Computed values

Crystal & System & Method & Remark & Energy of the transition state less that on the clean surface, both relative to the gas [eV] \\
\hline
HCOOH* dissociation to HCO* + OH* on Ru(0001) with 1.3 chd/nm² preadsorbed & 1.59 nm² cell, chd: 1,3-cyclohexadiene & rev-vdW-DF2 & this method missed its lab check on clean surfaces' barriers; the search may have missed a lower arrangement of the layer; the clean surface's cell may differ in width & -0.04 \\